First-principles data

| compound | case | method | remark | energy of the transition state relative to the neutral site alone and HF in the gas [eV] |
|---|---|---|---|---|
| regular bond between Al and O near the interface of amorphous Al$_2$O$_3$ on monolayer WSe$_2$ | 1.8 Å into the amorphous Al2O3 from interface 1, total charge 0, reaction: among the atoms of Al-O + HF, a step that breaks Al-O and O-H and forms Al-F and O-H | HSE06+D3(BJ) | one path at one site in one model; a more direct path may be much lower; an end point may not be fully relaxed; may include a change elsewhere in the stack; not checked against measurements | -0.67 |